According to r2SCAN+rVV10, the etch step (*Si)(*SiF)SiF2 + H(g) → (*Si)SiHF2 + *SiF• (H• breaking the Si-Si chain bond; once the site has reacted with 1 F2) on F-terminated Si(110) (one F per surface Si atom) (in-plane cell area of 1.25 nm²) (remark: its k-points omit Γ, so the gap may be too wide) has a slab valence band maximum (VBM) including surface states, relative to vacuum, before reaction of -7.08 eV and an E_LUMO (slab, before reaction, vs. vacuum) of -5.07 eV.

At the r2SCAN molecular dynamics level, a primary Si recoil in Si3N4 (trisilicon tetranitride) (β-Si3N4 lattice, 182 atoms, T = 0 K, one run, 35.7 eV primary knock-on atom with 4 bonds to N, launched about 3° off [10-10] at 51° to the vector to a bonded neighbour, aimed to miss the Si atom 2.8 Å ahead by 1.1 Å) shows a time to peak potential energy of 57.4 fs, a PKA displacement at the potential energy maximum of 3.25 angstrom, a N–N distance of closest approach in the simulation cell of 2.18 angstrom, a minimum N–Si distance reached in the cell of 1.41 angstrom and a Si–Si distance of closest approach in the simulation cell of 1.73 angstrom.

According to r2SCAN with a full core hole, an O atom (of a hydroxyl; neighbours Ga at 1.92 Å (which has 5 O), Zn at 2.07 Å (4 O), In at 2.52 Å (5 O); H at 0.992 Å; 0.99 Å from the defect) at interstitial H (charge +1; as a hydroxyl; nearest metals Zn at 2.3 Å, Ga at 2.4 Å, Zn at 2.7 Å, In at 2.8 Å and Ga at 2.9 Å) in amorphous In-Ga-Zn oxide (In:Ga:Zn = 3:1:2) (remark: such values missed their lab check; a learned potential made the glass) has an O K-edge absorption onset shift relative to the same atom without the defect of 2.04 eV and an O K-edge absorption centroid shift relative to the same atom without the defect of 0.82 eV.

According to optB88-vdW//rev-vdW-DF2, PtBr3 (platinum(III) bromide) (space group #148) (remark: not checked against measurements) has a ΔHf(298 K) from Pt(s) and Br2(g, 1 bar), harmonic approximation of -0.523 eV/atom.

According to a collision-limit estimate on CCSD(T)//PBE0-D3(BJ), the gas-phase reaction [GaMe2(NMe2)]2 → 2 GaMe2(NMe2) (remark: not checked against measurements) has a log10(k∞,max/s⁻¹) at 200 °C of -0.9, a log10(k∞,max/s⁻¹) at 300 °C of 2.7 and a log10(k∞,max/s⁻¹) at 400 °C of 5.2.

At the rev-vdW-DF2 level, the loss of one H atom from adsorbed N2H4 to the Mo(110) surface, leaving NH2NH* and H*, at a CH2CHCH2 precoverage of 2.7 per nm² (A = 1.12 nm²) (remark: this method missed its lab check on clean surfaces' barriers; any barrier to entering the layer is left out) shows a transition-state energy referenced to the vapor-phase reactant of -0.56 eV.

According to LAK on r2SCAN geometries, an O atom (bonded to 3 Ga; 2.87 Å from the defect) at an O vacancy holding one H (charge +1; as H on metal; the missing O was bonded to 2 In and 1 Ga; nearest metals Ga at 1.7 Å, In at 2.1 Å, In at 2.8 Å, Ga at 3.1 Å and Ga at 3.2 Å) in amorphous indium-gallium oxide (1:1 In:Ga) (remark: such values missed their lab check; a learned potential made the glass) has a ¹⁷O QCC (C_Q) of 4.96 MHz.

At the r2SCAN-D4/SMD//B3LYP-D4 level, HF-induced Si-Cl cleavage in SiH(SiH3)2-Cl (halogen-etched Si cluster model, aqueous) (3 additional explicit water molecules, 1 M etchant, associative mechanism) (remark: this method missed its lab check) shows a Gibbs free energy of activation ΔG‡ at 25 °C for the greatest climb from the reactants or any previously reached minimum of 32.3 kJ mol⁻¹ and a per-bond log10 TST rate (rate in s⁻¹) for 1 M etchant at T = 25 °C of 7.1.

At the HSE06 ΔSCF level, an O atom (bonded to 3 Al at 1.82 to 1.96 Å; 4.5 Å from the defect's centre; 5.3 Å into the amorphous Al2O3 from the interface) at an O vacancy (charge 0; 5.1 Å into the amorphous Al2O3 from the interface) in a stack of amorphous InGaZn4O7 with an amorphous Al2O3 overlayer (remark: atoms' shifts narrowly missed their lab check; one small model of the interface) shows an O 1s core-level shift relative to the same atom in the defect-free structure of -0.04 eV.

At the ωB97M-V//r2SCAN+rVV10 level, the reaction F* + aniline → NHPh* + HF on amorphous SiO2 with 4.1 F per nm² (1.45 nm² cell) (remark: not checked against measurements; one patch of a glass that a learned potential made; the slab has a lower form) shows a ΔE, separated reactants → adsorbed products of 0.36 eV, a reaction energy from the separated reactants to the separated products of 0.67 eV, a reaction energy from the separated reactants to the separated products, with the surface annealed of 0.50 eV and a by-product desorption energy of 0.32 eV.

According to r2SCAN, V_O in amorphous In-Ga-Zn-O (In:Ga:Zn = 5:1:3 at. ratio) (168-atom cell, configuration 5, Fermi energy at the conduction band edge, ½O2 reference) (remark: a learned potential made the glass; not checked against measurements) has a sum of the lowest formation energy and the long-range migration barrier, charge +2 of 2.79 eV.

At the PBEsol on r2SCAN+rVV10 geometries level, a freestanding 6-cation-layer (-201) slab cleaved from bulk C2/m β-Ga2O3 (indexed using lattice parameters 12.2, 3.0 and 5.8 Å, 2×1 simulation cell, 4 HF per 45 Å² added to each of the two surfaces) (remark: not checked against measurements; sensitive to the arrangement of H) shows a vacuum-level difference ΔE_vac between the two sides (absolute value) of 0.00 eV.

According to r2SCAN+rVV10, bis(ethylcyclopentadienyl)ruthenium adsorbed on a full inhibitor layer of (dimethylamino)trimethylsilane (bound by SiMe3(NMe2) → SiC5H14N* + ½ H2; 1.9 per nm²) on bare (0001) face of ruthenium (supercell area of 1.57 nm²) has a shortest H···H distance between the molecule and an inhibitor of 2.06 angstrom, a height of the precursor Ru atom above the topmost heavy atom of the undisturbed layer of 2.9 angstrom and a Bader charge of the adsorbate of -0.01 e.

According to binary-encounter-Bethe (BEB) theory on Hartree-Fock orbitals with an ωB97M-V threshold, gaseous HCOF (name: formyl fluoride) (remark: not checked against measurements) has a position of the maximum in the electron ionisation cross-section of 108 eV.

According to binary-encounter-Bethe (BEB) theory on Hartree-Fock orbitals with an ωB97M-V threshold, gaseous RuMe (name: methylruthenium) (remark: not checked against measurements; Hartree-Fock's electronic state may differ from DFT's) has a total electron ionization cross section at 50 eV of 9.30 Å², a total electron ionization cross section at 70 eV of 9.58 Å², a total electron ionization cross section at 100 eV of 9.23 Å², a total electron ionization cross section at 200 eV of 7.33 Å², a total electron ionization cross section at 500 eV of 4.33 Å² and a total electron ionization cross section at 1000 eV of 2.64 Å².

At the r2SCAN ΔSCF level, a Ga atom (with a share of the trapped electrons; neighbours O at 1.87, 1.90 and 1.91 Å; nearest metal Zn at 2.51 Å; 3.59 Å from the defect) at an O vacancy holding one H (charge -1; as H on metal; the missing O was bonded to 2 In, 1 Ga and 1 Zn; nearest metals In at 2.0 Å, In at 2.2 Å, Ga at 2.2 Å, Zn at 2.3 Å and Ga at 3.5 Å) in amorphous InGaZnO_x (In/Ga/Zn molar ratio 1/3/2) (remark: not checked against measurements; a learned potential made the glass; metals trap two of the electrons, and in HSE06 such forms are almost never as stable as charge +1; without the cell's charged background, about 0.2 eV higher per unit of positive charge) shows a Ga 2p XPS binding energy shift vs. the mean over Ga atoms in the defect-free film of 0.08 eV.

At the DLPNO-CCSD(T)/CBS//B3LYP-D4 plus ωB97M-V/SMD solvation level, the Ge–H cleavage reaction of GeH3-H with HF2⁻ in water (reactants plus 3 explicit H2O, etchant conc. 1 M, direct non-adduct route) (remark: this method missed its lab check; ωB97M-V's barriers for Ge and SiGe are far above those from measured etch rates) shows a Gibbs free energy of activation ΔG‡ at 25 °C for the greatest climb from the reactants or any previously reached minimum of 145.0 kJ mol⁻¹ and a per-bond log10 TST rate (rate in s⁻¹) for 1 M etchant at T = 25 °C of -12.6.

According to RPBE, a 4-atom Ag cluster on Cu(111) (unreacted with the surface) (remark: the same calculation in r2SCAN+rVV10 missed its lab check) has an energy of the heaped or upright form less the flat-lying form of 0.35 eV.

According to PBEsol ΔSCF on r2SCAN geometries, an O atom (bonded to 3 Hf at 2.04 to 2.13 Å; 2.6 Å from the defect's centre; 4.3 Å into the monoclinic HfO2(010) from the electrode's outer plane) at F on O's site (2.1 Å into the monoclinic HfO2(010) from the electrode's outer plane) in a stack of m-phase HfO2(010) film between TiN(001) contacts (remark: atoms' shifts narrowly missed their lab check; one small model of the interface; the stack has a lower, rebuilt form; includes a wider rearrangement of the stack; atoms move off their sites; the oxide's binding energies are probably too high) has an O 1s core-electron binding energy (CEBE) from the Fermi level, with one-line calibration to experiment of 531.50 eV.

At the scalar-relativistic ωB97M-V level, an isolated pair of neutral La and Hg atoms (lowest electronic state found, spin-unrestricted) (remark: unlike r2SCAN's) shows a net number of unpaired spins at a separation of 0.8 Å of 5 and a net number of unpaired spins at a separation of 1 Å of 3.

According to r2SCAN+rVV10, RuCpEt(CO)2 adsorbed on Si0.5Ge0.5(100)-(2×1), with one H on each dimer atom (coverage 0.82 per nm², intact) (remark: not checked against measurements; one random arrangement of the alloy) has an E_ads (negative for stable adsorption) of -0.54 eV.

At the PBEsol level, Mg/Hf co-substituted wurtzite GaN with cation-site fractions of 16.7% Mg and 16.7% Hf ((0001) thin film under -2% biaxial strain, one quasirandom Ga32Mg8Hf8N48 supercell) (remark: the same calculation in r2SCAN+rVV10 missed its lab check) shows an ε∞,⊥ of 6.03 and an extraordinary component of the high-frequency dielectric tensor, E ∥ c of 6.30.

According to PBE0-D3(BJ)//ωB97X-D3(BJ), the gas-phase ion-pair formation e⁻ + Mo(OMe) → Mo⁺ + OCH3⁻ + e⁻ (remark: not checked against measurements) has a 0 K thermochemical threshold energy of 8.69 eV.

At the PBE0-D3(BJ)//ωB97X-D3(BJ) level, gaseous Ti(vinyl)(OMe)3 (name: trimethoxo(vinyl)titanium) (remark: not checked against measurements) shows a vertical IP of 9.03 eV, an adiabatic IP of 7.95 eV, an adiabatic electron affinity (AEA) of 0.53 eV and an anion vertical detachment energy of 1.26 eV.

According to r2SCAN on HSE06 geometries, Mn on Si's site in 4H-SiC (space group P63mc) (4H polytype, charge -1, spin 2, on the quasi-cubic site of Si, about Cs symmetry, nucleus: Si with 4 C at 1.87 to 1.91 Å, 3.1 Å from the atom with the most spin, mean of 3 alike) (remark: the isotropic part lacks core polarization) has a Fermi-contact hyperfine coupling a for silicon-29 of -9.90 MHz and an anisotropic part b of the silicon-29 hyperfine interaction (where A∥ = a + 2b) of -0.67 MHz.

At the r2SCAN+rVV10 level, a 3-atom Rh cluster on hydroxylated α-Al2O3(0001), with 15.3 bridging OH per nm² (unreacted with the surface) (remark: this method missed its lab check; the flat form isn't level) shows an energy of the heaped or upright form less the flat-lying form of -0.55 eV.

At the HSE06 on r2SCAN geometries level, an In atom (bonded to 5 O; 3.24 Å from the defect) at interstitial H (charge +1; as a hydroxyl; nearest metals In at 2.6 Å, In at 2.7 Å, In at 2.8 Å, In at 2.9 Å and In at 3.1 Å) in In2O3 (amorphous) (remark: such values missed their lab check, which had only other elements; a learned potential made the glass) shows a ¹¹⁵In nuclear quadrupole coupling constant (C_Q) of -216 MHz.

According to PBE0-D3(BJ), gaseous Ti(OMe)3(SMe) has a total dipole moment of 2.70 D, an energy of the highest occupied molecular orbital of -6.32 eV, a calculated E_gap (HOMO-LUMO) of 5.19 eV, a zero-point vibrational correction of 430.5 kJ mol⁻¹, a molar entropy under standard conditions of pressure, 298 K of 540 J/(mol K) and a calculated harmonic wavenumber of the strongest IR absorption band of 1194 cm^-1.

According to HSE06 on r2SCAN geometries, an O atom (bonded to 1 Ga and 3 Zn; 3.74 Å from the defect) at an O vacancy (charge +2; the missing O was bonded to 1 In, 1 Ga and 1 Zn; nearest metals In at 1.8 Å, Zn at 2.1 Å, Ga at 2.5 Å, Zn at 2.8 Å and Zn at 3.1 Å) in amorphous InGaZnO4 with a low mass density of 5.24 g cm⁻³ (remark: such values missed their lab check; a learned potential made the glass; includes a lasting rearrangement of the glass) has a ¹⁷O QCC (C_Q) of 1.75 MHz.

According to r2SCAN+rVV10//rev-vdW-DF2, dissociation of adsorbed CH2C(C)CH2 into CH2C(C)CH* and H* on Si-terminated t-MoSi2(112) (tetragonal) (remark: not checked against measurements; the surface itself rearranges) has a ΔE_rxn (species adsorbed separately) of -0.31 eV.

At the HSE06 level, Sb on N's site in wurtzite GaN (space group P63mc) (charge +1, spin 1/2, about C1 symmetry, nucleus: Ga with 3 N at 1.93 Å and 1 Sb at 2.40 Å, 2.4 Å from the atom with the most spin) (remark: the isotropic part lacks core polarization) shows an isotropic hf interaction constant a of ⁶⁹Ga of -43.2 MHz and an anisotropic part (A∥ − a_iso)/2 of the ⁶⁹Ga hyperfine interaction of -2.17 MHz.

At the LAK on r2SCAN geometries level, bulk SiGe (F-43m) in which 3.12% of the germanium sites are occupied by gallium (impurity density 7.3×10²⁰ cm⁻³) (ordered alloy, periodically repeated neutral dopants, lattice constants fixed at the undoped r2SCAN values, no SOC) (remark: not checked against measurements) shows a hole Fermi energy measured down from the top of the valence band of 0.281 eV and a height of the conduction-band minimum (CBM) above the Fermi energy of 1.341 eV.